Computed values

Q: What does PBEsol give for a (010) film of YPd6Zn5 (about 12 Å thick ({110} on the underlying tetragonal axes))?
A: The electronic density of states near the Fermi level (within about 0.2 eV) is 0.429 states/eV per atom.